SiC (F-43m): theory against experiment

Band gap
- experiment: 2.3 eV (β, sphalerite, 298 K)
- experiment: 2.2 eV (3C, 298 K)
- calculated, r²SCAN+rVV10: 1.69 eV
- calculated, dielectric-dependent hybrid r²SCAN: 2.61 eV
- calculated, HSE06 hybrid DFT: 2.22 eV